| compound | space group | system | method | minimum optical phonon frequency ω_min at the Γ point (imaginary modes negative) [cm^-1] |
|---|---|---|---|---|
| urea (CH4N2O) | #113 | under an applied pressure of 4 GPa | HSE06+D3 | -43.85 |
| Rh10SnGe5 | #6 | - | PET-OMAD-S (machine-learned potential) | 63.56 |
| Si2GeSn | #25 | - | DFT (PBEsol) | 72.71 |
| Sc4BAs2 | #139 | - | PET-OMAD-S (machine-learned potential) | 107.0 |